Compound & Space group & Functional & Sr 4d partial density of states at the Fermi level per eV per Sr atom & Rh 4d partial density of states at the Fermi level per eV per Rh atom & As 4s partial density of states at the Fermi level per eV per As atom & As 4p partial density of states at the Fermi level per eV per As atom \\
\hline
As5 Rh6 Sr3 & Pmmn & DFT-r2SCAN & 0.24 & 0.54 & 0.018 & 0.27 \\